Co3Ag3Cu (R3m), (11-20) surface, 5.3 Å film by GGA-PBEsol -> work function 4.38 eV
monoclinic Co4Al5Si(010) surface (C2/m), 7.9 Å film by r2SCAN-L -> work function 4.65 eV
tetragonal YMnPdSi2(100) surface (I-4m2), 4.0 Å film by GGA-PBEsol -> work function 4.24 eV
orthorhombic TiNi2Cu(100) surface (Pmmn), 6.3 Å film by r2SCAN+rVV10 -> work function 4.70 eV
orthorhombic Sc6Ru5Sn(001) surface (Immm), 20.3 Å film by HSE -> work function 3.89 eV
hexagonal LaHfAu2Ga2(11-20) surface (P-6m2), 4.4 Å film by SG4 -> work function 4.01 eV
MoReS3Te (Pmn21), sheet, 4 layers by r2SCAN+D3(BJ) (remark: doubtful) -> work function 4.49 eV
ScAuAg, (110) thin film, about 7 Å thick, with Cd for the outermost Ag by GAM -> work function 4.11 eV
tetragonal Ta8Pt(100) surface (I4/mmm), 9.6 Å film by r²SCAN -> work function 3.88 eV
Co3Pt4Ni (I4/mmm), (100) surface, 3.8 Å film by GGA-PBEsol -> work function 5.37 eV
tetragonal TiHfCN(110) surface (P4/mmm), 4.4 Å film by r²SCAN -> work function 2.75 eV
tetragonal TiTa4Mo5(110) surface (P4/mmm), 9.0 Å film by r²SCAN -> work function 4.68 eV